Computed values

reaction AlH2(N(CH3)2)* → AlH2* + N(CH3)2* on Al/Cu-terminated η2-CuAl(001) (axes b < c < a)
functional: harmonic transition-state theory on rev-vdW-DF2
remark: this method missed its lab check on barriers
log10(kf/s⁻¹) at 200 °C: 2.0
log10(kf/s⁻¹) at 300 °C: 4.0
log10(kf/s⁻¹) at 400 °C: 5.3
log10 of the backward rate constant in site⁻¹ s⁻¹ at 300 °C and unit coverages: 7.5
reactive sticking coefficient at 300 °C (log10): 0.0